We ran LAK on r2SCAN geometries on an O atom (bonded to 2 Ga and 1 Zn at 1.82 to 1.98 Å) in gallium zinc oxide (amorphous, 2 Ga per 1 Zn) (defect-free, melt-quenched sample 6) (remark: such values missed their lab check; a learned potential made the glass) and found that its quadrupole coupling C_Q of ¹⁷O is 5.33 MHz.
When the band of the C-C stretch of CH bonded to two C and Ru (the lower in wavenumber of 2 such; one mode per cell) at the reacting site after the step RuCp2 → Ru(C5H5)* + C5H5* on pristine Ta(110) (1.2 nm² supercell) is calculated with r2SCAN+rVV10 (remark: not checked against measurements; the product may have lower forms), the infrared intensity (per cell, field normal to the surface) is 0.7 km/mol.
We ran ωB97M-V/C-PCM//B3LYP-D4 with no outer waters and a literature proton hydration energy on the reaction [Sn(C$_{6}$H$_{5}$O$_{2}$)(H$_{2}$O)$_{2}$]⁺(aq) ⇌ [Sn(C$_{6}$H$_{4}$O$_{2}$)(H$_{2}$O)$_{2}$](aq) + H⁺(aq) (ligand, in any protonation state: catecholate) (remark: the same calculation in ωB97M-V/SMD missed its lab check) and found that its pKa at 25 °C is -4.4.
When the reaction ZnEt2 → ZnEt* + Et* (dissociative adsorption) on hexagonal BN monolayer (1.35 nm² surface cell) is calculated with r2SCAN+rVV10, the Zn-N distance at the transition state (a bond that the reaction forms) is 2.06 Å, the C-B distance at the transition state (a bond that the reaction forms) is 1.89 Å and the Zn-C distance at the transition state (a bond that the reaction breaks) is 2.14 Å.